Simulation summary

Al₂TaC₂ (C2/m), C2/m order
functional: RPA@r2SCAN
configurational energy (C2/c ordering taken as zero): 1.582 meV/atom